First-principles data

r²SCAN+rVV10 run on Br4KORe (C2/m) finished: formation energy = -1.14 eV/atom
r2SCAN meta-GGA run on Pt2NiSn (P4/mmm) finished: formation energy = -0.35 eV/atom
r²SCAN+rVV10 run on K2MoS4 (Pnma) finished: formation energy = -1.11 eV/atom
r2SCAN meta-GGA run on TiZn2 (Fd-3m) finished: formation energy = -0.29 eV/atom
r2SCAN meta-GGA run on Pd2Y3Zn3 (P-62m) finished: formation energy = -0.60 eV/atom
r2SCAN meta-GGA run on PdSnSr (C2/m) finished: formation energy = -0.79 eV/atom
r²SCAN+U run on Gd2Cu(SeO3)4 (P21/c) finished: formation energy = -1.78 eV/atom
r2SCAN meta-GGA run on Ga5In2Zn4 (C2/m) finished: formation energy = 0.06 eV/atom
r2SCAN meta-GGA run on ScMnCoP2 (I-4m2) finished: formation energy = -0.90 eV/atom
r2SCAN meta-GGA run on NiSn2Y (Pnma) finished: formation energy = -0.60 eV/atom
r²SCAN+rVV10 run on NbVCTe2 (P3m1) finished: formation energy = -0.51 eV/atom
r2SCAN meta-GGA run on TiP2S6 (Fdd2) finished: formation energy = -0.70 eV/atom
r²SCAN+rVV10 run on C13H17ClN2O (P-1) finished: formation energy = -0.18 eV/atom
r2SCAN meta-GGA run on La2FeRhSi4 (Amm2) finished: formation energy = -0.78 eV/atom
r2SCAN meta-GGA run on TaPd5Al2 (I4/mmm) finished: formation energy = -0.64 eV/atom
r2SCAN meta-GGA run on MgS2Zn (P3m1) finished: formation energy = -1.30 eV/atom